DFT results

Formula	Space group	Functional	Result
Li₃TaSSe₃	R3m, rhombohedral	HLE16	average electronic part of the relative permittivity 2.821; n_avg (long-wavelength limit, mean over directions) 1.680; Δn (n_e − n_o) -0.035
YTiNO₂	I2₁2₁2₁, orthorhombic	AM05	average electronic part of the relative permittivity 8.183; n_avg (long-wavelength limit, mean over directions) 2.861